{"formula": "HgI", "sg": "I4/mmm", "xc": "DD-r²SCANH", "calculated direct band gap [eV]": 2.885}
{"formula": "AlAs4In6P3", "sg": "R3m", "xc": "PBEsol", "mean density of states in a window of roughly ±0.4 eV centred on EF [states/eV per atom]": 0.438}
{"formula": "Ga2Y", "sg": "I41/amd", "xc": "PET-OMat-S (machine-learned potential)", "compression modulus [GPa]": 71}
{"formula": "S2Se2Te2W3", "sg": "P3m1", "case": "under 0.5 GPa", "xc": "r²SCAN+D3(BJ)", "effective mass of electrons [m_0]": 0.60}
{"formula": "CsHgN3O6", "sg": "R3", "case": "(0001) plane strained biaxially by -4.5%", "xc": "PBEsol", "strain energy [meV atom⁻¹]": 9.078, "average of the two in-plane principal stresses (tension taken as positive) [GPa]": -2.075}
{"formula": "ordered Ge0.5Sn0.5TiC", "sg": "I-4m2", "xc": "HSE06", "V/N [Å³/atom]": 17.0}
{"formula": "BiMoSb", "sg": "C2/m", "xc": "optB88-vdW", "mean density of states in a window of roughly ±0.2 eV centred on EF [states/eV per atom]": 0.530}
{"formula": "PdF3", "sg": "R-3c", "xc": "r2SCAN", "mean density of states in a window of roughly ±0.2 eV centred on EF [states/eV per atom]": 0.582}
{"formula": "Al9Cu4Ni2", "sg": "P-3m1", "xc": "r2SCAN", "V/N [Å³/atom]": 14.1}
{"formula": "F6InTl", "sg": "R-3", "xc": "PBEsol", "single-crystal elastic constant C33 [GPa]": 55.07, "single-crystal elastic constant C44 [GPa]": 31.92, "Poisson's ratio (Voigt–Reuss–Hill average)": 0.150, "polycrystalline longitudinal elastic wave velocity vl [km s⁻¹]": 2.590, "polycrystalline transverse sound velocity [km s⁻¹]": 1.662, "Debye temperature from elastic wave velocities [K]": 219.0}
{"formula": "Ni2O7V2", "sg": "C2/c", "xc": "HSE06", "remark": "not the ground state", "calculated band gap [eV]": 3.50}
{"formula": "I4Te", "sg": "I41/amd", "xc": "PBEsol+D3(BJ)", "remark": "doubtful", "hole effective mass (harmonic mean over directions) [m_0]": 1.889}
{"formula": "Cd5MgSe6", "sg": "P-62m", "xc": "HSE06", "calculated band gap [eV]": 1.28}
{"formula": "Fe2MoPt", "sg": "I-4m2", "xc": "TASK", "remark": "doubtful", "mean density of states in a window of roughly ±0.2 eV centred on EF [states/eV per atom]": 0.669, "Fermi-surface average of vF [10⁵ m/s]": 2.962, "spin polarization near EF [%]": -10.07, "largest single-site spin moment (m_max) [Bohr magnetons]": 2.826}
{"formula": "In2MgSe2Te2", "sg": "C2", "xc": "HSE06", "enthalpy of formation [eV per atom]": -0.75}
{"formula": "F6SrZn2", "sg": "C2/m", "xc": "r2SCAN", "enthalpy of formation [eV per atom]": -3.12}